Simulation summary

LAK on r2SCAN geometries run on glassy In2O3, O atom (bonded to 4 In at 2.20 to 2.31 Å), defect-free quenched configuration #6 (remark: such values missed their lab check; a learned potential made the glass) finished: electric quadrupole coupling constant C_Q of the O-17 nucleus = 1.86 MHz
HSE06 on r2SCAN geometries run on amorphous indium-gallium oxide (1:1 In:Ga), O atom (bonded to 1 In and 2 Ga; 3.22 Å from the defect) at interstitial H (charge +1; as a hydroxyl; nearest metals Ga at 2.4 Å, Ga at 2.5 Å, Ga at 2.5 Å, Ga at 2.6 Å and In at 3.2 Å) (remark: such values missed their lab check; a learned potential made the glass) finished: electric quadrupole coupling constant C_Q of the O-17 nucleus = 3.61 MHz
LAK on r2SCAN geometries run on amorphous gallium-zinc oxide (1:1 Ga:Zn), O atom (bonded to 2 Ga and 2 Zn; to 2 Ga and 1 Zn without the defect; 3.00 Å from the defect) at an O vacancy (charge +2; the missing O was bonded to 2 Ga and 1 Zn; nearest metals Ga at 2.0 Å, Ga at 2.1 Å, Zn at 2.1 Å, Ga at 2.2 Å and Ga at 3.2 Å) (remark: such values missed their lab check; a learned potential made the glass; includes a lasting rearrangement of the glass) finished: electric quadrupole coupling constant C_Q of the O-17 nucleus = 3.30 MHz
LAK on r2SCAN geometries run on melt-quenched amorphous InGaZnO4 (quench rate 3 K/ps), O atom (bonded to 1 In, 1 Ga and 1 Zn at 1.83 to 2.15 Å) (the lower in coupling of 2 such), defect-free quenched configuration #6 (remark: such values missed their lab check; a learned potential made the glass) finished: electric quadrupole coupling constant C_Q of the O-17 nucleus = 4.09 MHz